DFT results

formula & space group & case & functional & result \\
\hline
Rb2Ni3S4 & Fmmm & (110) surface, 7.5 Å film & HISS & E$_{vac}$ − E$_{CBM}$ 3.2 eV \\
HfVSi$_{2}$O$_{7}$ & C2 & neutral O-site vacancy (site 2 of 4), periodic cell with 33 atoms & GGA-PBEsol & total magnetic moment per cell 9 μ_B; largest on-site spin moment 2.286 μ_B \\